DFT results

Crystal & Space group & Method & E$_f$ [eV atom⁻¹] \\
\hline
orthorhombic Ni1 Pt1 Sr1 & Imma & SevenNet-0 (machine-learned potential) & -0.4 \\